DFT results

- cubic gallium arsenide (GaAs) in F4̄3m, interstitial Cu atom at the Ga-type core of a perfect 60-degree dislocation, Burgers vector 1/2⟨110⟩, line along ⟨110⟩, glide plane (111), core structure: glide set, with a 5/7 ring and a single period, one defect per 16.0 Å of line: r²SCAN nearest-neighbor distance of Cu at the dislocation core, charge state -1 2.36 Å, q_Löwdin(Cu) at the dislocation core, defect charge q = -1 0.82 e, separation between the most favourable binding site and the centre of the dislocation core in charge state -1 0.9 Å, excess Voronoi volume of its most stable site in the clean dislocation core, for charge state -1 4.3 %